DFT results

Within DFT-PBEsol, a (110)-oriented BaGa2Ge2 surface in No. 63 (12.2 Å film) is found to have a density of states within about 0.2 eV of the Fermi energy of 0.279 states/eV per atom. a (10-10)-oriented Cl2INa surface in No. 194 (15.2 Å film) was studied in DFT-HSE06, where its calculated band gap equals 2.5 eV. Neutral V(Cd) in Cd4Hg2S5Te in No. 21 (24-atom cell) was studied in DFT-r2SCAN, where its mean outward relaxation of the nearest neighbours around the defect equals -0.127 Å and its max. displacement of host atoms equals 0.400 Å. a (11-20)-oriented CsNdS2 surface in No. 166 (6.3 Å film) was studied in r²SCAN+SOC (remark: doubtful: it includes the strain energy of another functional's geometry), where its surface energy per unit area equals 0.6 J m⁻². Within DFT-r2SCAN, the (110) surface of TiPdNiAl in F-43m (8.5 Å film) is found to have a density of states within about 0.2 eV of the Fermi energy of 0.678 states/eV per atom. As3Ba4Cd2P in No. 8 was studied in PBEsol+D3(BJ) (remark: doubtful: it includes the strain energy of another functional's geometry), where its heat of formation equals -1.0 eV/atom. Within DFT-PBEsol, a neutral C interstitial in Ba6RhSb2 in P31m (27-atom cell, from the pure elements) is found to have a formation energy of 0.6 eV. Within v2-sregTM, neutral V(K) in AgCuF6K2 in No. 139 (30-atom cell) (remark: doubtful: the cells may differ in a second way, such as a distortion that only some of them made, so their differences needn't come from the stated change) is found to have a density of states within about 0.4 eV of the Fermi energy of 0.300 states/eV per atom. Within DFT-HSE06, Al(Ge) in Ge2IrNiSi2 in No. 166 (1 in 8) is found to have a density of states within about 0.4 eV of the Fermi energy of 0.219 states/eV per atom. Neutral V(O) (next to 1 Fe and 1 Ta) in FeK3O9Ta2 in No. 164 (30-atom cell) was studied in r²SCAN+rVV10, where its cell spin magnetic moment equals 8 Bohr magnetons and its maximum site-projected spin moment equals 3.104 Bohr magnetons. Within r²SCAN+D4, AsBe3Cd12Se14 in No. 82 is found to have a calculated largest energy gap near the Fermi level of 1.155 eV and a calculated electronic gap between occupied and empty levels of 0.000 eV. Within r²SCAN+D3(BJ)-ATM, a two-dimensional crystal of CdI2 (cadmium iodide) in No. 166 (1 layer) is found to have a harmonic average of the effective mass of holes over crystal directions of 0.867 m_e. Within DFT-HSE06, a sheet of SiAsS is found to have an electron affinity χ of 3.5 eV. Neutral Mo(i) in MoReS8V2 in No. 25 (24-atom cell, from the pure elements) was studied in PET-OMat-S (machine-learned potential) (remark: doubtful: it includes the strain energy of another functional's geometry), where its formation energy equals 2.3 eV. Within DFT-HSE06, a slab model of the (110) surface of Al3MgRu2 (about 9 Å thick (on the ordered crystal's own axes), with Ga for the outermost Al) is found to have a density of states within about 0.2 eV of the Fermi energy of 0.260 states/eV per atom. Within DFT-r2SCAN, neutral Zr(Nb) in N4NbTiZr2 in No. 187 (72-atom cell) is found to have a mean outward relaxation of the nearest neighbours around the defect of 0.043 Å and a max. displacement of host atoms of 0.043 Å. Ag2Au5In3 in No. 15 was studied in MACE-MPA-0 (machine-learned potential), where its heat of formation equals -0.1 eV/atom. Within PET-OMat-S+D3(BJ) (machine-learned potential), neutral W(Mo) (site 1 of 2) in a sheet of Mo2S10W3 (30-atom cell, from the pure elements) is found to have a formation energy of 0.2 eV. Within CHGNet 0.3.0+D3(BJ) (machine-learned potential), a two-dimensional crystal of UO2F2 (uranyl fluoride) in No. 166 (1 layer) is found to have a cleavage energy of 0.1 J m⁻². Within DFT-PBEsol, Cd substituting for Pd in SrPdAuGa2 in Cmme (1 in 6) is found to have an a-axis length of 6.214 Å, a b of 6.185 Å, a unit-cell parameter c of 10.64 Å, an average distance from the dopant site to its 4 nearest neighbors of 2.655 Å and a per-atom volume change ΔV/V_0 of 1.221 %. Within PBEsol+DMFT, the (0001) surface of Rh4NiSi2 in R-3m (13.1 Å film) is found to have a calculated band gap of 0.0 eV. BrCl5Cs2Ni in No. 107 was studied in EV93, where its median optical transition energy equals 3.613 eV. Neutral C(i) in NiSiZr in No. 44 (24-atom cell, from the pure elements) was studied in vdW-DF-C09 (remark: doubtful: it includes the strain energy of another functional's geometry), where its formation energy equals 0.5 eV. Within DFT (LDA), C3Hf6O2 in No. 12 is found to have a density of states within about 0.4 eV of the Fermi energy of 0.287 states/eV per atom.